DFT results

Task: estimate the r²SCAN ΔSCF result for a Zn atom (with a share of the trapped electrons; neighbours O at 1.94, 2.01 and 2.16 Å; nearest metal Ga at 2.53 Å; 1.73 Å from the defect) at an O vacancy with one H 2.5 Å away (charge -1; as H on metal; the missing O was bonded to 1 Ga and 2 Zn; the metals nearest to the vacant site are Ga at 1.6 Å, Zn at 1.7 Å, Zn at 2.2 Å, Ga at 2.9 Å and Ga at 3.3 Å) in a-GaZnO (Ga:Zn = 1:1) (remark: not checked against measurements; a learned potential made the glass; metals trap two of the electrons; without the cell's charged background, about 0.2 eV higher per unit of positive charge).
Answer: Zn 2p XPS binding energy shift vs. the mean over Zn atoms in the defect-free film -0.19 eV

Task: estimate the HSE06 ΔSCF on r²SCAN geometries result for a Zn atom (with a share of the trapped electrons; neighbours O at 1.98, 2.05 and 2.15 Å; nearest metal Zn at 2.45 Å; 4.13 Å from the defect) at interstitial H (charge -1; as a hydroxyl; nearest metals Zn at 2.3 Å, Ga at 2.4 Å, Ga at 2.5 Å, Zn at 2.6 Å and Ga at 3.3 Å) in amorphous Ga-Zn oxide (Ga:Zn = 2:1) (remark: not checked against measurements; a learned potential made the glass; it may ionize in a larger cell; metals trap two of the electrons; without the cell's charged background, about 0.2 eV higher per unit of positive charge).
Answer: Zn 2p XPS binding energy shift vs. the mean over Zn atoms in the defect-free film -0.55 eV

Q: What does HSE06 ΔSCF on r²SCAN geometries give for a Zn atom (neighbours O at 1.95, 1.98 and 2.12 Å; H at 1.57 Å; nearest metal Zn at 2.58 Å; 1.57 Å from the defect) at interstitial H (charge -1; as H on metal; nearest metals Zn at 1.6 Å, Zn at 1.8 Å, Zn at 2.6 Å, Ga at 2.9 Å and Ga at 3.4 Å) in amorphous In-Ga-Zn oxide (In:Ga:Zn = 1:3:6) (remark: not checked against measurements; a learned potential made the glass; usually not the lowest form at this charge; includes a lasting rearrangement of the glass; without the cell's charged background, about 0.2 eV higher per unit of positive charge)?
A: The Zn 2p XPS binding energy shift vs. the mean over Zn atoms in the defect-free film is 0.27 eV.

Q: What does r²SCAN ΔSCF give for a Zn atom (with a share of the trapped electrons; neighbours O at 2.01, 2.04 and 2.04 Å; nearest metal Zn at 2.45 Å; 1.74 Å from the defect) at an O vacancy holding one H (charge -1; as H on metal; the missing O was bonded to 4 Zn; nearest metals Zn at 1.7 Å, Zn at 1.7 Å, Zn at 1.9 Å, Zn at 2.3 Å and Zn at 3.2 Å) in a-InZnO (In:Zn = 1:2) (remark: not checked against measurements; a learned potential made the glass; it may ionize in a larger cell; metals trap two of the electrons, and in HSE06 such forms are almost never as stable as charge +1; without the cell's charged background, about 0.2 eV higher per unit of positive charge)?
A: The Zn 2p XPS binding energy shift vs. the mean over Zn atoms in the defect-free film is -0.04 eV.